First-principles data

Within ωB97M-V//ωB97X-D3(BJ), the gas-phase dissociation HN3⁻ → N2H⁻ (as loosely held pieces) + N (parent molecule: hydrazoic acid) (remark: not checked against measurements; the ion is at best metastable) is found to have a 0 K dissociation energy of 3.21 eV.

RuCl₂⁺ formation via neutral loss of CO from RuCl₂(CO)⁺ in the gas phase was studied in ωB97M-V//ωB97X-D3(BJ) (remark: not checked against measurements; a ground state's spin is unsure), where its 0 K dissociation energy equals 1.63 eV.

removal of one neutral oxygen atom from POF₃⁺ in vacuum to leave PF₃⁺ was studied in ωB97M-V//ωB97X-D3(BJ) (remark: not checked against measurements), where its 0 K dissociation energy equals 4.44 eV.

the reaction Hf(GeH₃)Cl₃⁺(g) → Hf(GeH₃)Cl₂(g) + Cl⁺(g) was studied in ωB97M-V//ωB97X-D3(BJ) (remark: not checked against measurements), where its 0 K dissociation energy equals 9.42 eV.

Within ωB97M-V//ωB97X-D3(BJ), gas-phase fragmentation of the NbI₅⁻ anion to NbI₄⁻ and atomic iodine (remark: not checked against measurements; far from the other functionals) is found to have a 0 K dissociation energy of 1.69 eV.

the gas-phase dissociation NEt3⁺ → CH3CH2N(CH2)CH2CH3 + CH3⁺ (parent molecule: triethylamine) was studied in ωB97M-V//ωB97X-D3(BJ) (remark: not checked against measurements), where its 0 K dissociation energy equals 5.75 eV.

Within ωB97M-V//ωB97X-D3(BJ), the dissociation of gaseous As(CF₃)₂⁻ into As(CF₃)⁻ and CF₃ (remark: not checked against measurements) is found to have a 0 K dissociation energy of 3.36 eV.

Within ωB97M-V//ωB97X-D3(BJ), gas-phase fragmentation of the CdBr₂⁻ anion to CdBr⁻ and atomic bromine (remark: not checked against measurements) is found to have a 0 K dissociation energy of 2.62 eV.

the gas-phase dissociation AlF3(C2H4)⁺ (in loosely held pieces) → AlF3⁺ + C2H4 was studied in ωB97M-V//ωB97X-D3(BJ) (remark: not checked against measurements), where its 0 K dissociation energy equals 4.34 eV.

the gas-phase dissociation TaCl4(dmae)⁻ → TaCl4 + dmae⁻ (dmae: 2-dimethylaminoethoxo) was studied in ωB97M-V//ωB97X-D3(BJ) (remark: not checked against measurements), where its 0 K dissociation energy equals 5.21 eV.

gas-phase fragmentation of the GeF₃Br⁻ anion to GeF₂Br⁻ and atomic fluorine was studied in ωB97M-V//ωB97X-D3(BJ) (remark: not checked against measurements), where its 0 K dissociation energy equals 3.16 eV.

Within ωB97M-V//ωB97X-D3(BJ), anion dissociation (PdBr₂⁻ → PdBr + Br⁻, gas phase) (remark: not checked against measurements) is found to have a 0 K dissociation energy of 2.64 eV.

Within ωB97M-V//ωB97X-D3(BJ), the gas-phase dissociation SbMe2(iPr)⁺ → SbMe2 + iPr⁺ (remark: not checked against measurements) is found to have a 0 K dissociation energy of 1.81 eV.

Within ωB97M-V//ωB97X-D3(BJ), the gas-phase dissociation ZnCl2(OMe2)⁺ → ZnCl2 + Me2O⁺ (remark: not checked against measurements) is found to have a 0 K dissociation energy of 0.37 eV.

Within ωB97M-V//ωB97X-D3(BJ), the gas-phase dissociation SiCpF3⁻ → SiCpF2⁻ (rearranged) + F (remark: not checked against measurements; the ion is at best metastable) is found to have a 0 K dissociation energy of 4.30 eV.

Within ωB97M-V//ωB97X-D3(BJ), removal of one neutral chlorine atom from AlHFCl⁺ in vacuum to leave AlHF⁺ (remark: not checked against measurements) is found to have a 0 K dissociation energy of 1.32 eV.

gas-phase fragmentation of the CrO₂F₂⁻ anion to CrO₂F⁻ and atomic fluorine was studied in ωB97M-V//ωB97X-D3(BJ) (remark: not checked against measurements; unsure, as CCSD(T) disagrees; the double hybrid and the other functionals disagree), where its 0 K dissociation energy equals 4.62 eV.

the gas-phase dissociation SnMe(NMe2)⁻ → Sn(NMe2)⁻ + CH3 was studied in ωB97M-V//ωB97X-D3(BJ) (remark: not checked against measurements), where its 0 K dissociation energy equals 2.28 eV.

the gas-phase dissociation WCl5(NEtMe)⁺ → WCl4(NEtMe)⁺ + Cl was studied in ωB97M-V//ωB97X-D3(BJ) (remark: not checked against measurements; the ion is at best metastable), where its 0 K dissociation energy equals 1.21 eV.

Within ωB97M-V//ωB97X-D3(BJ), the gas-phase dissociation RuCp(SiH3)(CO)2⁻ → Ru(SiH3)(CO)2 + Cp⁻ (remark: not checked against measurements) is found to have a 0 K dissociation energy of 3.05 eV.

the gas-phase fragmentation of the rearranged SeO₂F⁺ cation to O⁺ and neutral SeOF was studied in ωB97M-V//ωB97X-D3(BJ) (remark: not checked against measurements), where its 0 K dissociation energy equals 5.49 eV.

the gas-phase dissociation Co(C2Me2)(CO)(NO)⁻ → Co(C2Me2)(CO)⁻ + NO (C2Me2: 2-butyne) was studied in ωB97M-V//ωB97X-D3(BJ) (remark: not checked against measurements; the double hybrid and the other functionals disagree; spin-contaminated; a ground state's spin is unsure), where its 0 K dissociation energy equals 1.78 eV.

removal of one neutral hydrogen atom from BH₃(PH₃)⁺ in vacuum to leave BH₂(PH₃)⁺ was studied in ωB97M-V//ωB97X-D3(BJ) (remark: not checked against measurements), where its 0 K dissociation energy equals 1.07 eV.

Within ωB97M-V//ωB97X-D3(BJ), anion dissociation (SeF₅⁻ → SeF₄ + F⁻, gas phase) (remark: not checked against measurements) is found to have a 0 K dissociation energy of 3.09 eV.